Simulation summary

PBEsol run on trigonal Hf5Mo5Ge6 [P321, trigonal], neutral Hf vacancy defect (15-fold site), 32-atom cell finished: density of electronic states g(E) within roughly 0.4 eV on either side of the Fermi level = 0.622 states/eV per atom
rev-vdW-DF2 run on rhombohedral Sc3Rh4Cu(10-10) surface [R-3m, rhombohedral], 3.8 Å film finished: electron work function = 3.9 eV
r²SCAN run on tetragonal Cs2Rb2OBr2 [I4/mmm, tetragonal] finished: cell length a = 5.514 Å, unit-cell parameter c = 17.98 Å
HSE06 run on rhombohedral Mn3WO6 [R-3, rhombohedral], neutral W vacancy defect (site 2 of 2), 40-atom cell, from the pure elements (remark: not the ground state; doubtful: it includes the strain energy of another functional's geometry) finished: defect formation enthalpy ΔH_f = 7.4 eV
PBEsol run on tetragonal NpOS [P4/nmm, tetragonal], P at the S position, 1 in 8 (remark: doubtful) finished: density of electronic states g(E) within roughly 0.4 eV on either side of the Fermi level = 1.719 states/eV per atom, spin polarisation near the Fermi level = 97.97 %
HSEsol run on HfSnTe4 [Cmc21], neutral Xe interstitial, 36-atom cell finished: calculated largest energy gap near the Fermi level = 0.769 eV, calculated E_gap (HOMO-LUMO) = 0.769 eV
r²SCAN run on TiMn2Co6As6 [R-3] finished: magnetic moment = 0.7 μ_B/atom
mBJ run on trigonal Cs3As2Cl9 [P-3m1, trigonal], K at the Cs position (site 2 of 2), 16.7% K finished: calculated largest energy gap near the Fermi level = 3.175 eV, calculated E_gap (HOMO-LUMO) = 3.175 eV
PBEsol run on monoclinic Sr2ZnNSb [P21/m, monoclinic], neutral Sb vacancy defect, 30-atom cell, from the pure elements finished: defect formation enthalpy ΔH_f = 3.2 eV
WC run on hexagonal BaZnGa [P-6m2, hexagonal], neutral Ga vacancy defect, 24-atom cell finished: density of electronic states g(E) within roughly 0.4 eV on either side of the Fermi level = 0.746 states/eV per atom
r²SCAN run on tetragonal VCrFe [P4/nmm, tetragonal] (remark: doubtful) finished: calculated E_gap = 0.0 eV
HSE03 run on orthorhombic Y5Co2Cu [Fmmm, orthorhombic], neutral Cu vacancy defect, 32-atom cell finished: density of electronic states g(E) within roughly 0.4 eV on either side of the Fermi level = 0.874 states/eV per atom